Simulation summary

compound; symmetry; system; method; isomeric shift of the ⁵⁷Fe Mössbauer line [mm/s]
Fe5Si2B; I4/mcm; element: Fe; r2SCAN, calibrated; 0.24